DFT results

| formula | symmetry | system | functional | result |
|---|---|---|---|---|
| SiO2 | No. 70 | uniaxially strained by +1% along [100], zero transverse strain | SevenNet-l3i5 (machine-learned potential) | energy relative to the unstrained cell 0.816 meV/atom; uniaxial stress, positive in tension 1.869 GPa |
| ordered PbZr0.5Ti0.5O3 | No. 99 | under biaxial strain of -3.6% in the (110) plane, other dimensions fixed | PET-MAD-S 1.6+D3(BJ) (machine-learned potential) | energy relative to the unstrained cell 33.97 meV/atom; mean in-plane stress, positive in tension -12.70 GPa |
| ordered In0.6Ga0.4P | No. 119 | [100] axis strained uniaxially by -1.2% | GFN1-xTB (tight binding) | energy relative to the unstrained cell 0.946 meV/atom; uniaxial stress, positive in tension -1.029 GPa |
| NiAs-type MnTe | - | [1-100] axis strained uniaxially by +0.5% | MACE-MPA-0 (machine-learned potential) | energy relative to the unstrained cell 0.084 meV/atom; uniaxial stress, positive in tension 0.225 GPa |
| Ge2Si | No. 156 | [11-20] axis strained uniaxially by -0.75% | GGA-PBEsol | energy relative to the unstrained cell 0.554 meV/atom; uniaxial stress, positive in tension -1.047 GPa |
| SnPtS4 | No. 156 | -0.8% equibiaxial strain in (0001) | LDA | energy relative to the unstrained cell 1.586 meV/atom; mean in-plane stress, positive in tension -1.563 GPa |
| Mo3InTe3 | P63/m | +1% biaxial strain in the (11-20) plane, other dimensions held | PET-OMat-S (machine-learned potential) | energy relative to the unstrained cell 1.962 meV/atom; mean in-plane stress, positive in tension 1.120 GPa |
| BN | F-43m | -1.5% biaxial strain in the (111) plane | GGA-PBEsol | energy relative to the unstrained cell 9.214 meV/atom; mean in-plane stress, positive in tension -17.07 GPa |
| Sn3SeO6 | No. 2 | under biaxial strain of +1.6% in the (001) plane, other dimensions fixed | rev-vdW-DF2 | energy relative to the unstrained cell 1.505 meV/atom; mean in-plane stress, positive in tension 1.202 GPa |
| 4H-SiC | No. 186 | uniaxially strained by +2.4% along [1-100], zero transverse strain | CHGNet 0.3.0 (machine-learned potential) | energy relative to the unstrained cell 5.232 meV/atom; uniaxial stress, positive in tension 6.399 GPa |
| ordered Ga0.75Al0.25As | No. 121 | +1.5% equibiaxial strain in (100) | rev-vdW-DF2 | energy relative to the unstrained cell 3.107 meV/atom; mean in-plane stress, positive in tension 1.478 GPa |
| ordered Cd0.5Zn0.5PS3 | No. 5 | under biaxial strain of +2% in the (001) plane, other dimensions fixed | PET-OMat-S+D3(BJ) (machine-learned potential) | energy relative to the unstrained cell 6.716 meV/atom; mean in-plane stress, positive in tension 2.486 GPa |
| Cd5HgS3Se3 | No. 8 | +3% equibiaxial strain in (001) | GGA-PBE | energy relative to the unstrained cell 9.358 meV/atom; mean in-plane stress, positive in tension 1.726 GPa |
| Ta5NbC6 | No. 47 | -1.5% equibiaxial strain in (001) | CHGNet 0.3.0 (machine-learned potential) | energy relative to the unstrained cell 4.274 meV/atom; mean in-plane stress, positive in tension -4.066 GPa |
| MgHgZnTe3 | No. 44 | [010] axis strained uniaxially by -2% | GGA-PBEsol | energy relative to the unstrained cell 1.899 meV/atom; uniaxial stress, positive in tension -0.926 GPa; hole mass (harmonic mean over directions) 0.165 m_e |
| HfZr2SnO8 | Amm2 | +0.5% biaxial strain in the (010) plane | CHGNet 0.3.0 (machine-learned potential) | energy relative to the unstrained cell 0.317 meV/atom; mean in-plane stress, positive in tension 0.900 GPa |